Calculated properties

formula & system & theory & remark & result \\
\hline
N_O near the a-SiO$_{2}$/a-InGaZnO$_{4}$ interface & 1.1 Å into the amorphous InGaZnO4 from interface 2 & HISS & one site in one model; a metastable level in HSE06; includes a wider rearrangement of the stack; the same calculation in HSE06 missed its lab check & Fermi level above the amorphous InGaZnO$_{4}$ VBM at which charge states +2 and +1 have equal formation energy 2.01 eV; Fermi level above the amorphous InGaZnO$_{4}$ VBM at which charge states +1 and 0 have equal formation energy 1.61 eV \\
N_O near the a-Al$_{2}$O$_{3}$/a-InGaZnO$_{4}$ interface & 6.6 Å into the amorphous InGaZnO4 from interface 2 & TASK & one site in one model; a metastable level in HSE06; the glass itself may hold the carrier; includes a wider rearrangement of the stack; the same calculation in HSE06 missed its lab check & Fermi level above the amorphous InGaZnO$_{4}$ VBM at which charge states 0 and -1 have equal formation energy 0.52 eV \\